Computed values

Calculations on yttrium and tungsten co-doped tetragonal-phase ZrO2 (P42/nmc), at 12.5% and 6.25% of cation sites, respectively (zero stress, one Zr26Y4W2O64 special quasirandom structure (SQS)) with PBEsol (remark: the same calculation in r2SCAN+rVV10 missed its lab check; the tetragonal cell is distorted, and is tetragonal only on average) yield an energy relative to the polar orthorhombic Pca2_1 phase of -22.9 meV per formula unit.

With r2SCAN+rVV10, we obtain for the etch step (*O)SiF3 + HF(g) + H2O(g) → *OH + H2O(g) + SiF4(g) (HF breaking the last Si-O back bond, with H2O as the proton's relay; once the site has reacted with 2 HF) on a-SiO2 with 4.1 F atoms/nm² (initial coordination shell of the reacting Si: 3 F at 1.56, 1.57 and 1.57 Å plus 1 O at 1.60 Å, scissile bond 1.60 Å, supercell area 1.45 nm²) (remark: one edge is a state of the slab's back; one patch of a glass that a learned potential made; one site of one small amorphous model; the saddle covers only part of the step; the saddle may be that of another motion; the surface is metastable, as it has a lower form) a calculated gap between the highest occupied and lowest unoccupied levels of the thin slab at the TS, including surface states of 6.53 eV.

With r2SCAN, we obtain for H-doped InGaZnO4 (R3m, 1% of O sites, 4.9×10²⁰ cm⁻³) (layered host with Ga and Zn in separate planes, neutral periodic dopants, site surrounded by 1 Ga and 3 Zn, undoped r2SCAN lattice kept, no SOC) (remark: not checked against measurements) a shift of the valence band maximum on doping, referenced to the host atomic cores of -0.026 eV, a valence-band-edge spectral weight after doping of 88 %, a H-projected weight of the valence-band edge of 0.0 %, an EC(doped) − EC(undoped) with the host cores aligned of 0.062 eV, a CBM spectral weight of 96 % and a fraction of the conduction band edge state on hydrogen of 0.9 %.

With r2SCAN+rVV10, we obtain for a surface O atom (bonded to 2 Zr, and to Ga of the adsorbate; level with the adsorbate-free surface's top heavy atom) beside intact adsorbed GaEt3 on pristine (-111) facet of m-ZrO2 (0.75 nm⁻² coverage) a shortest O–Zr bond length of 2.02 Å, a longest O–Zr bond length of 2.08 Å and a length of the O-Ga bond to the adsorbed species of 1.95 Å.

Calculations on an O atom (bonded to 4 In; 3.99 Å from the defect) at an O vacancy with one H 4.1 Å away (charge +1; as H on metal; the missing O was bonded to 4 In; the metals nearest to the vacant site are In at 2.2 Å, In at 2.3 Å, In at 2.5 Å, In at 2.7 Å and Zn at 2.9 Å) in amorphous InZnO_x (In/Zn = 5/1) with r2SCAN (remark: not checked against measurements; a learned potential made the glass; without the cell's charged background, about 0.2 eV higher per unit of positive charge; with the core hole its sign may differ) yield an initial-state ΔBE(O 1s) vs. the O mean in the defect-free film of 0.42 eV and an initial-state O 1s core-level binding energy shift relative to the same atom in the defect-free structure of 0.14 eV.

With r2SCAN molecular dynamics, we obtain for the O primary knock-on atom (PKA) in InGaZnO4 (layered structure with Ga/Zn ordering, lattice parameters b < a < c, bonded to 1 Ga and 3 In, 182-atom cell, 0 K, knock-on direction roughly 3° off [100], 62° away from the nearest bond direction, path passing 0.9 Å from the In atom 3.9 Å ahead, one trajectory after a 14.3 eV recoil) a final PKA displacement of 3.6 Å.

With HSE06, we obtain for W at the Ge position (WGe) in rutile GeO2 (μ_tot(q = +1) = 1 μB, μ_tot(q = 0) = 2 μB) (remark: such barriers missed their lab check, and real ones can be far lower) a classical electron-capture energy barrier from the crossing of the configuration-coordinate curves, initial charge +1 of 0.06 eV, an electron capture barrier from Marcus theory (initial charge state +1) of 0.06 eV, a classical barrier for hole capture at charge state 0 (configuration-coordinate diagram) of 1.88 eV and a nonradiative hole capture barrier in the Marcus approximation, charge state 0 before capture of 1.90 eV.

Calculations on the aqueous cleavage of the Si-H bond of Si(OSiH3)2(SiH3)-H (a cluster model of silicon's native oxide) by HF2⁻ with NH4⁺ (3 further explicit waters, etchant at 1 mol/L, its parts already together, associative path) with ωB97M-V/SMD//B3LYP-D4 (remark: this method missed its lab check) yield a Gibbs energy of activation at 25 °C taken as the largest increase from the reactants or any preceding minimum of 62.3 kJ mol⁻¹ and a log10 of the pseudo-first-order Eyring rate constant per bond in s⁻¹ at 25 °C and 1 mol/L preassociated etchant of 1.9.

With LAK on r2SCAN geometries, we obtain for ZnTe (F-43m) with Br on 6.25% of the Te sites (1.1×10²¹ cm⁻³) (periodic array of neutral dopants, at the undoped r2SCAN+rVV10 lattice, no spin-orbit coupling) (remark: not checked against measurements) a conduction band edge shift ΔEc on doping (lowest split level) of -0.315 eV, an unfolding weight of the lowest-energy CBM sublevel of 86 %, a shift of the second-lowest split CBM level upon doping of 0.442 eV and a spectral weight carried by the second-lowest level arising from the conduction-band-edge splitting of 9 %.

With r2SCAN, we obtain for an O atom (bonded to 1 In and 2 Ga; 2.75 Å from the defect) at an O vacancy holding one H (charge -1; as H on metal; the missing O was bonded to 2 In, 1 Ga and 1 Zn; nearest metals In at 1.7 Å, Zn at 2.2 Å, Ga at 2.3 Å, In at 3.1 Å and Ga at 3.4 Å) in In-Ga-Zn oxide (amorphous, 2:3:1 metal atomic ratio) (remark: such values missed their lab check; a learned potential made the glass; it may ionize in a larger cell; metals trap two of the electrons, and in HSE06 such forms are almost never as stable as charge +1) a ¹⁷O quadrupolar coupling constant C_Q of 5.14 MHz and a quadrupolar asymmetry of 0.39.

With RPBE//r2SCAN+rVV10, we obtain for the reaction ZrCl3* + F* + SiCl4(g) → ZrCl4* + SiFCl3(g) at a top Zr atom (originally bonded to 6 F; already out on the surface, 6.4 Å from its lattice site) on fluorinated m-ZrO2(-111) with 18.0 F/nm² (on a reconstructed surface, cell area 1.33 nm²) (remark: not checked against measurements; a state may be metastable; the surface has many rebuilt forms, and lower ones may exist; the surface is metastable, as it has a lower form) an energy of reaction for ligand uptake of 0.37 eV.

With r2SCAN+rVV10, we obtain for a shorted capacitor of wurtzite AlN (0001) between Pt(111) electrodes (8 cation planes thick, fcc Pt strained to fit the film, abrupt single-domain model, with 1 N added for each outermost cation at its top interface, polarized toward the top interface, at the interface that the polarization points away from) (remark: not checked against measurements; an electrode reconstructed) an area-normalised count of contacts from film nitrogen to electrode platinum of 12.0 per nm², a smallest interatomic separation between film-side N and electrode-side Pt of 2.17 Å, an interatomic distance averaged over N(film)···Pt(electrode) contacts of 2.17 Å, an area-normalised count of contacts from film aluminum to electrode platinum of 28.0 per nm², a smallest interatomic separation between film-side Al and electrode-side Pt of 2.76 Å and an interatomic distance averaged over Al(film)···Pt(electrode) contacts of 2.99 Å.

Calculations on Sb at the Cd position (SbCd) in CdTe (μ_tot(q = +1) = 0 μB, μ_tot(q = 0) = 1 μB) with HISS (remark: one vibration describes it poorly; from an extrapolated curve; such values missed their lab check) yield a HR factor, q = 0, starting at the q = +1 geometry of 110.

Calculations on the reaction Ge-Ge + NH3 → Ge-NH2 + H-Ge of one molecule with one Ge-Ge bond in a-GeSe (at one 2.5 Å bond picked for a low transition state and for a low product, with the attacked Ge bonded to 3 Se and 1 Ge, and the leaving Ge to 4 Ge at angles of 82°, 107° and 112° to the bond) with transition-state theory on r2SCAN+rVV10 (remark: not checked against measurements; a learned potential made the glass; no tunnelling or back reaction) yield a log₁₀(k0/s⁻¹) at 25 °C, with the zero-point term absorbed into the prefactor k0 of 15.7, a log₁₀ k (k in s⁻¹, from the reactant complex, 400 °C) of 5.8, a log10 of the reaction rate per bond in s⁻¹ at 400 °C, in equilibrium with the gas at 1 bar of -2.1, a log₁₀(k0/s⁻¹) at 400 °C, with the zero-point term absorbed into the prefactor k0 of 14.1, a log₁₀ k (k in s⁻¹, from the reactant complex, 900 °C) of 8.9 and a log10 of the reaction rate per bond in s⁻¹ at 900 °C, in equilibrium with the gas at 1 bar of 1.1.

With PW6B95-D3(BJ)//ωB97X-D3(BJ), we obtain for the reactant complex of the gas-phase ligand exchange SnCl2 + Si(CH3)3(N(CH3)2) → Sn(N(CH3)2)Cl + SiCl(CH3)3 (singlet) (remark: not checked against measurements) an enthalpy relative to the separated reactants at 298 K of -94.2 kJ mol⁻¹.

Calculations on Be on C's site next to Ge on C's site in C [Fd-3m] (in its lowest form at each charge) with HSE06 (remark: the pair may not be bound) yield a relaxation volume (charge state -2, electron reservoir at the VBM) of 14.2 Å³, a charge-state -2 relaxation volume, Fermi level pinned to the conduction band edge of 12.5 Å³, a ∂E^f/∂ε_biax, (001) plane, tensile ε > 0, q = -2, EF = VBM of -735 meV/%, a rate of change of the formation energy with uniaxial-stress tensile strain along [110], q = -2, Fermi energy at the valence band edge, lowest value over orientations of -375 meV/% and a max ∂E_form/∂ε for [110] uniaxial stress, tension positive, maximum taken over orientations, charge state q = -2, εF = VBM of -352 meV/%.

Calculations on aqueous H2O2/F⁻ oxidation of the Ge-Si bond in a GeH(OH)2-SiH3 cluster representing SiGe (3 explicit H2O added, c(etchant) = 1 mol/L, etchant parts already associated, alternative path other than the lowest, multistep oxidation) with LC-ωPBE-D3(BJ)/SMD//B3LYP-D4 (remark: this method missed its lab check; rough, as a constrained structure stands in for a saddle; ωB97M-V's barriers for Ge and SiGe are far above those from measured etch rates) yield a Gibbs energy of activation at 25 °C taken as the largest increase from the reactants or any preceding minimum of 120.6 kJ mol⁻¹.

Calculations on interstitial O in amorphous In-Ga oxide (In:Ga = 1:1) (at a site where it rests at charge 0 as a peroxide ion, with O bonded to Ga at 1.90 Å, In at 2.18 Å, In at 2.53 Å, and O bonded to In at 2.13 Å, In at 2.43 Å) with DD-PBE0 (remark: a learned potential made the glass; not checked against measurements, and a related check on crystals missed; a single hole may be bound too weakly; one site in one model; a lower form of another sort isn't counted) yield a defect correlation energy U_eff of -0.93 eV.

Calculations on a Ge vacancy near the interface of a pseudomorphic Ge layer grown on Si(001) (Δz = 8.0 Å into Ge from interface 1, site with coordination 4 (all Ge)) with HSE06 (remark: one site in one model; this method missed its lab check) yield a disproportionation energy U_eff for 2 D^q → D^(q+1) + D^(q−1), q = -1 of 0.20 eV.

Calculations on the recoil ejection of SiBr from the surface of Br-modified (100) Si (2×1 reconstruction, starting termination of one H per dimer atom, 1.7 Br-for-H substitutions per nm²) (single trajectory, recoil energy 19.06 eV, whole SiBr group kicked along the outward surface normal, 3 Si–Si bonds to the surface, group's Si atom 2.08 Å below the topmost atom, 1.18 nm² cell, 0 K) with r2SCAN molecular dynamics yield a potential energy change at 72.09 fs of 8.42 eV, a potential energy change at 85.89 fs of 9.38 eV and a potential energy change at 98.18 fs of 9.94 eV.

Calculations on gaseous AsCl2(OEt) (name: dichloro(ethoxy)arsine) with binary-encounter-Bethe (BEB) theory on G0W0 levels//ωB97X-D3(BJ) (remark: not checked against measurements) yield a total electron-impact ionization cross section at 100 eV of 17.2 Å², a total electron-impact ionization cross section at 200 eV of 13.5 Å², a total electron-impact ionization cross section at 500 eV of 7.81 Å² and a total electron-impact ionization cross section at 1000 eV of 4.70 Å².

With r2SCAN, we obtain for the 14 O atoms (those within 4 Å of the defect) at an O vacancy (charge +2; the missing O was bonded to 2 Ga and 2 Zn; nearest metals Ga at 2.1 Å, Ga at 2.3 Å, Zn at 2.4 Å, Zn at 2.7 Å and Ga at 3.6 Å) in amorphous GaZnO_x (Ga/Zn = 2/1) (remark: not checked against measurements; a learned potential made the glass; without the cell's charged background, about 0.2 eV higher per unit of positive charge) a mean initial-state ΔEB(O 1s) relative to the same atoms with no defect of 0.32 eV.

Calculations on an In atom (bonded to 4 O; 2.69 Å from the defect) at interstitial H (charge -1; as a hydroxyl; nearest metals In at 2.7 Å, In at 2.8 Å, In at 2.9 Å, In at 3.2 Å and In at 3.7 Å) in amorphous In2O3 with HSE06 on r2SCAN geometries (remark: such values missed their lab check, which had only other elements; a learned potential made the glass; metals trap two of the electrons, and in HSE06 such forms are almost never as stable as charge +1) yield a ¹¹⁵In quadrupolar coupling constant C_Q of 176 MHz.

Calculations on gaseous AsHEt (name: ethylhydridoarsenic) with binary-encounter-Bethe (BEB) theory on G0W0 levels//ωB97X-D3(BJ) (remark: not checked against measurements) yield a Maxwellian electron-impact ionization rate coefficient at Te = 2 eV of 4.5e-16 m³/s, a Maxwellian electron-impact ionization rate coefficient at Te = 3 eV of 3.2e-15 m³/s, a Maxwellian electron-impact ionization rate coefficient at Te = 5 eV of 1.8e-14 m³/s and a Maxwellian electron-impact ionization rate coefficient at Te = 10 eV of 8.5e-14 m³/s.